Q: What does DFT-r2SCAN give for PtSiP4 in P21/c, #14?
A: The theoretical density is 6.11 g/cc, the energy relative to the most stable decomposition products is 18 meV/atom and the atomisation energy per atom is 4.44 eV per atom.